First-principles data

amorphous Hf53Zr32Ti15 oxide by r²SCAN with HSE06's shift (remark: a learned potential made the glass) => theoretical Tauc gap 4.348 eV, index of refraction at 633 nm 2.195
glassy Sb$_{44}$Se$_{24}$Ge$_{21}$Te$_{11}$ by r²SCAN+rVV10 (remark: a learned potential made the glass) => density 5.598 g/cm³, elastic modulus (E) 29.182 GPa, average atomic coordination 2.940, average distance between bonded atoms 2.699 Å, energy of formation -0.003 eV/atom